DFT results

Compound & Space group & Case & Theory & Remark & Result \\
\hline
W$_4$TaS$_9$Te & R3m & neutral W-site vacancy (V$_\text{W}$) (site 2 of 4), supercell of 45 atoms & GFN1-xTB (tight binding) & - & density of states within about 0.4 eV of the Fermi level 0.356 states/eV per atom \\
NaAg$_2$AsO$_4$ (100) surface & I$\bar{4}$2m & d$_{slab}$ = 4.9 Å & MACE-MPA-0 (machine-learned potential) & - & surface energy 0.55 J/m2 \\
Pd$_3$Mo$_2$ & I4/mmm & (101) facet, d$_{slab}$ = 8.1 Å & MEAM (force field) & - & surface energy 2.04 J/m2 \\
HgAsP & P3m1 & Pb substituting for P, 1 in 9 & optB88-vdW & - & calculated gap between filled and empty levels 0.000 eV \\
RuLa$_2$Ca & C2/m & - & r2SCAN & - & volume 32.3 Å³/atom \\
Sn$_4$Ir$_4$In$_2$Ca & I$\bar{4}$2m & (001) facet, d$_{slab}$ = 14.5 Å & HSE06 & - & calculated band gap 0.00 eV \\
SnSb2Te4 & R-3m & Co substituting for Sn, 1 in 4 & LDA & doubtful: it includes the strain energy of another functional's geometry & substitution energy 1.86 eV \\
FeNiB & Pnma & C substituting for B, 1 in 8 & HSE06 & - & density of states within about 0.4 eV of the Fermi level 0.217 states/eV per atom; spin polarisation near the Fermi level -32.05 %; net spin moment of the cell 24.21 μB; largest spin moment on one atom 3.157 μB \\
Ti$_2$Si & P$\bar{6}$2m & (10$\bar{1}$0) facet, d$_{slab}$ = 5.9 Å & r2SCAN & - & density of states within about 0.2 eV of the Fermi level 1.517 states/eV per atom \\
InAg & P6/mmm & (10$\bar{1}$0) facet, d$_{slab}$ = 18.1 Å & PBEsol & - & work function 4.13 eV \\
Mo$_5$WTa$_6$ & Immm & (001) facet, d$_{slab}$ = 20.3 Å & PBEsol & - & density of states within about 0.2 eV of the Fermi level 0.734 states/eV per atom \\
Ga$_2$FeY$_8$ & C2/m & (110) facet, d$_{slab}$ = 14.3 Å & PBEsol & - & work function 3.24 eV \\
RhRu$_5$ & P$\bar{6}$m2 & (11$\bar{2}$0) facet, d$_{slab}$ = 6.7 Å & r2SCAN & - & work function 4.47 eV \\
MoTiHf$_2$N$_2$ & Amm2 & (010) facet, d$_{slab}$ = 11.2 Å & r2SCAN & - & work function 3.78 eV \\
Ir$_3$MgSr$_2$Sb$_4$ & C222 & - & PBEsol & - & density of states within about 0.4 eV of the Fermi level 0.514 states/eV per atom \\
Sn$_2$CoZr$_6$ & P$\bar{6}$2m & - & WC & - & density of states within about 0.4 eV of the Fermi level 1.073 states/eV per atom \\
Co$_3$Fe$_3$Mn & Fmm2 & - & MEAM (force field) & - & volume 11.5 Å³/atom \\
ordered ZnS$_{0.25}$Te$_{0.75}$ & P3m1 & Te-site Bi (Bi$_\text{Te}$) (site 2 of 3), 1/12 substitution & HSE06 & doubtful & calculated widest gap near the Fermi level 0.715 eV; net spin moment of the cell 0.000 μB; largest spin moment on one atom 0.000 μB \\
Al$_2$C & P$\bar{3}$m1 & (11$\bar{2}$0) facet, d$_{slab}$ = 4.6 Å & r2SCAN & - & calculated band gap 0.00 eV \\
ordered Ga$_{0.6}$Al$_{0.4}$P$_{0.8}$As$_{0.2}$ & Cm & - & PBEsol & - & lattice constant a 6.722 Å; lattice constant b 3.896 Å; lattice constant c 15.99 Å; density 3.699 g/cm³; mean distance to the nearest neighbour 2.368 Å; mean distance from As to its 4 nearest neighbours 2.417 Å \\
BaPtN & P42/mmc & Pb substituting for Pt, 1 in 8 & r2SCAN & - & lattice constant c 8.310 Å; mean distance from the doped site to its 2 nearest neighbours 2.286 Å; change in volume per atom 4.169 % \\
GaZr$_2$Y & - & (110)-oriented film, ≈8-Å-thick layer with the outermost Zr substituted by Hf, indices in the ordered crystal's lattice basis & r2SCAN-L & - & calculated band gap 0.00 eV \\
Pd$_2$ZrSi$_2$ & I4/mmm & neutral Si-site vacancy (V$_\text{Si}$), vs. pure elements, 25 atoms/cell & AM05 & doubtful: it includes the strain energy of another functional's geometry & defect formation energy 2.52 eV \\
La4Ti3O12 & R-3 & Mo substituting for Ti (site 2 of 2), 1 in 6 & r2SCAN+rVV10 & doubtful: differences from other cells or methods may come from unequal k-meshes, smearings or other settings & largest spin moment on one atom 1.033 μB \\